Simulation summary

At the PET-OMat-S (machine-learned potential) level, a 2D sheet of ordered Zr₀.₅Ti₀.₅Te₁.₂₅Se₀.₇₅ shows a mixing energy relative to isostructural ZrTiSe₄ and ZrTiTe₄ sheets of 6.032 meV atom⁻¹.
According to PET-OMat-S (machine-learned potential), a 2D sheet of ordered Zr₀.₅Ti₀.₅Te₀.₇₅Se₁.₂₅ has a mixing energy relative to isostructural ZrTiSe₄ and ZrTiTe₄ sheets of 8.030 meV atom⁻¹.
At the DFT-LDA level, a 2D sheet of ordered Zr₀.₅Ti₀.₅Te₁.₅Se₀.₅ shows a mixing energy relative to isostructural ZrTiSe₄ and ZrTiTe₄ sheets of 4.674 meV atom⁻¹.
At the DFT-LDA level, a 2D sheet of ordered Zr₀.₅Ti₀.₅TeSe (remark: doubtful: it includes the strain energy of another functional's geometry) shows a mixing energy relative to isostructural ZrTiSe₄ and ZrTiTe₄ sheets of 7.221 meV atom⁻¹.
At the DFT (PBEsol) level, a 2D sheet of ordered Zr₀.₅Ti₀.₅Te₁.₇₅Se₀.₂₅ shows a mixing energy relative to isostructural ZrTiSe₄ and ZrTiTe₄ sheets of 0.592 meV atom⁻¹.
At the DFT-LDA level, a sheet of ZrTiTeSe3 (remark: doubtful: it includes the strain energy of another functional's geometry) shows a mixing energy relative to isostructural ZrTiSe₄ and ZrTiTe₄ sheets of -9.524 meV atom⁻¹.